r²SCAN + spin-orbit coupling predicts that NaPSe4 (Ama2) has a valence-band spin splitting Δ_v of 6 meV and a spin splitting Δ_CB of 34 meV.
r2SCAN meta-GGA predicts that Sc₄Ir₇Ge₆ (Im3̄m, No. 229) has an Im ε_inter at ħω = 0.5 eV of 8.4, an Im ε_inter at ħω = 0.75 eV of 7.5, an Im ε_inter at ħω = 1 eV of 6.4, an Im ε_inter at ħω = 1.25 eV of 15, an Im ε_inter at ħω = 1.5 eV of 13 and an Im ε_inter at ħω = 2 eV of 16.
r2SCAN meta-GGA predicts that Ti₂Fe₃Ge₂ (R3m, No. 160) has a CIELAB lightness of 77, a CIELAB red-green coordinate a* of 0.00, a CIE b* of 0.00 and a metric chroma C*_ab of 0.00.
r2SCAN meta-GGA predicts that Sr5Nb4O15 (P-3m1) has an elastic stiffness C11 of 251 GPa, an elastic stiffness C12 of 89.2 GPa, an elastic stiffness C13 of 78.4 GPa, an elastic stiffness C33 of 204 GPa, an elastic stiffness C44 of 37.3 GPa and an elastic stiffness C14 of 10.1 GPa.